Crystal	Case	Theory	Remark	Result
amorphous Al2O3 on amorphous InGaZnO4	Ga atom (bonded to 4 O at 1.83 to 1.89 Å; 2.6 Å from the defect's centre; 0.8 Å into the amorphous InGaZnO4 from the interface) at an O vacancy with added 2 H (charge +4; 1.8 Å into the amorphous InGaZnO4 from the interface) in a stack	PBEsol ΔSCF on HSE06 geometries	atoms' shifts narrowly missed their lab check; one small model of the interface; includes a wider rearrangement of the stack; atoms move off their sites; the passivant doesn't stay bonded at the defect; the defect has rebonded away from its first site	Ga 2p core-level shift (CLS) referenced to the same atom in the defect-free cell 1.11 eV; initial-state Ga 2p binding energy shift relative to the same atom in the defect-free structure 1.11 eV; screening part of the defect-induced Ga 2p core-level shift (same atom, with vs. without the defect) 0.00 eV
the reaction Co(CH3N(CH2)CH2CH2N(CH3)CH3)Cl2* → CoCl2* + CH3N(CH2)CH2CH2N(CH3)CH3* on Si-terminated CoSi2(111)	-	rev-vdW-DF2	this method puts whole depositions too far uphill	energy of reaction with all species adsorbed separately -0.49 eV